Simulation summary

r2SCAN predicts that brittle cleavage on a (100) plane containing an interstitial hydrogen layer in Mo in Im-3m, cubic (hydrogen sheet concentration 10.07/nm², equivalent to 1 in each primitive planar cell, neutral supercell, split at an interlayer distance of 1.58 Å) (remark: may depend on the slab's thickness; r2SCAN probably overstates the clean faces' magnetism) has a relaxed ΔW$_{sep}$ per H atom (bulk-to-surface E$_{seg}$, negative if embrittling) of -1.24 eV and a relative shift of the relaxed separation work from the pure-crystal value of -28.6 %.
r²SCAN+rVV10 on rescaled PBEsol geometries gives cleavage through a sheet of interstitial H in the (0001) plane of Co in P63/mmc (6.37 H per nm² or 1 per 3 primitive cells of the plane, neutral cell, cut between atomic planes 1.98 Å apart) a relaxed ΔW$_{sep}$ per H atom (bulk-to-surface E$_{seg}$, negative if embrittling) of -0.72 eV and a relative shift of the relaxed separation work from the pure-crystal value of -14.3 %.
RPBE on rescaled r²SCAN geometries gives brittle cleavage on a (111) plane containing an interstitial hydrogen layer in Al in Fm-3m, cubic (hydrogen sheet concentration 14.52/nm², equivalent to 1 in each primitive planar cell, neutral supercell, split at an interlayer distance of 2.30 Å) (remark: the guests by themselves already part the crystal) a relaxed ΔW$_{sep}$ per H atom (bulk-to-surface E$_{seg}$, negative if embrittling) of -0.30 eV and a relative shift of the relaxed separation work from the pure-crystal value of -44.6 %.
HSE06 on r²SCAN geometries predicts that brittle cleavage on a (10-10) plane containing an interstitial hydrogen layer in AlN in P6$_{3}$mc, hexagonal (WZ phase, H coverage of the plane 12.95 nm⁻² = 2 per 1×1 surface cell, cell charge q = 0, interlayer distance at the cut 1.79 Å, both surfaces Al–N terminated) (remark: not checked against measurements; may depend on the slab's thickness; the guests' form in the crystal is probably only metastable) has a relaxed ΔW$_{sep}$ per H atom (bulk-to-surface E$_{seg}$, negative if embrittling) of -2.23 eV, a relative shift of the relaxed separation work from the pure-crystal value of -98.8 % and an ideal work of separation to form two relaxed surfaces of 0.055 J/m^2.
PBEsol on rescaled r²SCAN geometries predicts that brittle cleavage on a (111) plane containing an interstitial hydrogen layer in Si in Fd-3m, cubic (1 H per 2 primitive in-plane unit cells (planar density 3.9 × 10¹⁴ cm⁻²), electrically neutral cell, fracture plane between layers initially 2.36 Å apart) (remark: not checked against measurements; may be of another magnetic state; may depend on the slab's thickness; less certain, as the guest may lift the face's reconstruction) has a relaxed ΔW$_{sep}$ per H atom (bulk-to-surface E$_{seg}$, negative if embrittling) of -2.18 eV, a relative shift of the relaxed separation work from the pure-crystal value of -48.0 % and an ideal work of separation to form two relaxed surfaces of 1.475 J/m^2.
HSE06 on r²SCAN geometries predicts that brittle cleavage on a (111) plane containing an interstitial hydrogen layer in Ge in Fd-3m, cubic (hydrogen sheet concentration 7.16/nm², equivalent to 1 in each primitive planar cell, neutral supercell, split at an interlayer distance of 2.46 Å) (remark: not checked against measurements; the guests' form in the crystal is probably only metastable) has a relaxed ΔW$_{sep}$ per H atom (bulk-to-surface E$_{seg}$, negative if embrittling) of -2.15 eV, a relative shift of the relaxed separation work from the pure-crystal value of -99.0 % and an ideal work of separation to form two relaxed surfaces of 0.026 J/m^2.
r²SCAN+rVV10 on r²SCAN geometries gives brittle cleavage on a (111) plane containing an interstitial hydrogen layer in Cu in Fm-3m, cubic (hydrogen sheet concentration 18.09/nm², equivalent to 1 in each primitive planar cell, neutral supercell, split at an interlayer distance of 2.06 Å) a relaxed ΔW$_{sep}$ per H atom (bulk-to-surface E$_{seg}$, negative if embrittling) of -0.63 eV and a relative shift of the relaxed separation work from the pure-crystal value of -49.3 %.